Computed values

## amorphous Al$_{2}$O$_{3}$ on an amorphous InGa$_{3}$Zn$_{2}$O$_{8}$ substrate, O vacancy (charge +2; 1.9 Å into the amorphous Al2O3 from the interface; nearest its centre are O at 2.0 Å, Al at 2.2 Å and Al at 2.3 Å) in a stack
PBEsol on HSE06 geometries results
remark: atoms' shifts narrowly missed their lab check; one small model of the interface
initial-state Ga 2p binding-energy shift caused by the defect (one atom 3.0 Å from the defect's centre): 0.84 eV
initial-state O 1s binding-energy shift caused by the defect (one atom 3.0 Å from the defect's centre): 0.68 eV
initial-state Al 2p binding-energy shift caused by the defect (one atom 3.0 Å from the defect's centre): 0.65 eV
initial-state Ga 2p binding-energy shift caused by the defect (one atom 3.3 Å from the defect's centre): 0.63 eV
initial-state O 1s binding-energy shift caused by the defect (one atom 3.4 Å from the defect's centre): 0.66 eV

## SiO$_{2}$ on polar GaN surfaces, N dangling bond (backed by three Ga) with O in place of the N (charge 0; 1.1 Å into the GaN from the interface at the N face (000-1) of GaN; nearest its centre are O at 0.0 Å, Ga at 1.9 Å and Ga at 1.9 Å) in a stack
PBEsol on HSE06 geometries results
remark: atoms' shifts narrowly missed their lab check; one small model of the interface
initial-state Ga 2p binding-energy shift caused by the defect (mean over 3 atoms 1.9 Å from the defect's centre): 0.08 eV
initial-state Ga 2p binding-energy shift caused by the defect (one atom 2.9 Å from the defect's centre): -0.02 eV
initial-state N 1s binding-energy shift caused by the defect (mean over 2 atoms 2.9 Å from the defect's centre): -0.04 eV
initial-state N 1s binding-energy shift caused by the defect (one atom 3.0 Å from the defect's centre): -0.03 eV
initial-state O 1s binding-energy shift caused by the defect (one atom 3.0 Å from the defect's centre): -0.09 eV
initial-state N 1s binding-energy shift caused by the defect (mean over 2 atoms 3.1 Å from the defect's centre): 0.09 eV